DFT results

1. trigonal Cd₃MgO₆Sn₂ (P3m1): HSEsol calculated band gap Eg 0.00 eV
2. monoclinic Al₃As₄Ga₅Sb₄ (Cm), ε = +2% along [100], all other strain components zero: DFT-LDA mean nearest-neighbour (NN) spacing 2.512 Å, shortest Sb–neighbor distance in the first coordination shell 2.570 Å, distance from Sb to its farthest first-shell neighbor 2.683 Å
3. A15 Mo3Ga (Pm-3n), at 4.5 GPa: DFT-LDA N(E) within ~0.2 eV of EF 0.428 states/eV per atom
4. monoclinic Al₂GaInO₆ (Cm): DFT-LDA effective mass of electrons 0.32 m₀